Computed values

When neutral antisite selenium on the sulfur sublattice (SeS) in ordered Hf2Se0.5S0.5 (P-6m2) (24-atom cell) is calculated with hybrid DFT (HSE06), the near-Fermi-level density of states (DOS, window half-width ≈ 0.4 eV) is 0.360 states/eV per atom.